rev-vdW-DF2 run on Al₂Br₆ in the solid state, molecular solid, P21/c, 2 f.u. per primitive cell finished: average Al–Br bond length = 2.352 Å, nearest Br–Br distance between neighbouring molecules = 3.89 Å, intermolecular d_min(Br···Al) = 3.84 Å